{"compound": "Co (cobalt)", "space_group": "P63/mmc", "system": "random distribution of interstitial nitrogen, 6.2 per 100 lattice sites, begun with parallel moments, atoms at rest, averaged over directions", "method": "r²SCAN + Kubo-Greenwood on PBEsol geometries", "remark": "not checked against measurements; functionals differ widely on it; this functional tends to overestimate metals' moments", "residual resistivity of one spin channel alone (spin parallel to the starting moments) [μΩ cm]": 160, "residual resistivity of one spin channel alone (spin antiparallel to the starting moments) [μΩ cm]": 98}